Calculated properties

1. non-crystalline SiO2 with 4.1 surface OH per nm², reaction O-H* + (O)2GaEt* → (O)3Ga* + C2H6 (later ligand exchange; following O-H* + GaEt3 → O-GaEt2* + C2H6 and then O-H* + O-GaEt2* → (O)2GaEt* + C2H6; the grafted Ga is bonded to two O of the surface), 1.45 nm² slab cell: ωB97M-V//r2SCAN+rVV10 with a CCSD(T) cluster correction (remark: r2SCAN+rVV10 missed its lab check on barriers; may be largely strain; one patch of a glass that a learned potential made) activation energy Ea 2.04 eV, reverse barrier height with respect to the products in their adsorbed state 1.37 eV